Calculated properties

Crystal, Space group, Theory, Result
Ga₂AgSbS₂, #36, r²SCAN, theoretical density 5.00 g/cc; energy relative to competing phases 84 meV atom⁻¹; E_coh 3.27 eV atom⁻¹; total density of states (TDOS) at EF 0.00 per eV per atom
YO, #166, r²SCAN, theoretical density 4.82 g/cc; energy relative to competing phases 88 meV atom⁻¹; E_coh 6.62 eV atom⁻¹; total density of states (TDOS) at EF 0.18 per eV per atom
Al₂Ba₃Si₃, #189, vdW-DF3-opt2, theoretical density 3.87 g/cc; energy relative to competing phases 89 meV atom⁻¹; total density of states (TDOS) at EF 0.38 per eV per atom
Mn3Al22C14, P2/c, r²SCAN, theoretical density 3.29 g/cc; energy relative to competing phases 44 meV atom⁻¹; E_coh 5.20 eV atom⁻¹; total density of states (TDOS) at EF 0.10 per eV per atom
MnCrSi₄, #180, r²SCAN, theoretical density 5.25 g/cc; energy relative to competing phases 93 meV atom⁻¹; E_coh 4.39 eV atom⁻¹; total density of states (TDOS) at EF 0.29 per eV per atom
LiSiS, #164, r²SCAN, theoretical density 1.99 g/cc; energy relative to competing phases 101 meV atom⁻¹; E_coh 3.97 eV atom⁻¹
Tc₂MoNb₂, #99, r²SCAN, theoretical density 9.95 g/cc; energy relative to competing phases 31 meV atom⁻¹; E_coh 6.51 eV atom⁻¹; total density of states (TDOS) at EF 0.31 per eV per atom
HfMg₂B₆, #166, r²SCAN, theoretical density 5.56 g/cc; energy relative to competing phases 66 meV atom⁻¹; E_coh 5.63 eV atom⁻¹; total density of states (TDOS) at EF 0.21 per eV per atom
AgCuRh2O4, P-6m2, r2SCAN+U, theoretical density 7.48 g/cc; energy relative to competing phases 0 meV atom⁻¹
Y3InN3, P4/mmm, r²SCAN, theoretical density 6.15 g/cc; energy relative to competing phases 142 meV atom⁻¹; E_coh 5.70 eV atom⁻¹; total density of states (TDOS) at EF 0.16 per eV per atom
Ni₃Zn₁₀O₁₆, #31, r2SCAN+U, theoretical density 6.17 g/cc
InSc₂C MAX phase, -, r²SCAN, theoretical density 4.85 g/cc; E_coh 5.20 eV atom⁻¹; total density of states (TDOS) at EF 0.26 per eV per atom